DFT results

LiCaBi in Pnma, #62 by PBE → calculated minimum direct energy gap 0.58 eV